Simulation summary

According to DFT-PBE, 1T-vanadium diselenide (P3̄m1) has a net magnetic moment of 0.26 μB/atom.